| Crystal | System | Theory | Transition-state interatomic distance of the Al–Cl bond broken in the reaction [angstrom] | Lower bound on ν_imag at the transition state [1/cm] |
|---|---|---|---|---|
| bare W(110) | reaction AlCl3 → AlCl2* + Cl* (dissociative adsorption), 1.13 nm² cell | r²SCAN+rVV10 | 2.31 | 39 |